Calculated properties

Calculations on silver incorporated on the niobium sublattice (Ag_Nb) in Ba₂LaNbO₆ (space group C2/m) (on 1 of 4 sublattice sites) with DFT-HSE06 (remark: doubtful: it includes the strain energy of another functional's geometry) yield an energy of substitution of 12.73 eV.

With rev-vdW-DF2, we obtain for Ga substituting for Al (site 2 of 2) in La9Al3N2 (space group P-3m1) (1 in 6) (remark: doubtful: it includes the strain energy of another functional's geometry) an energy of substitution of -0.23 eV.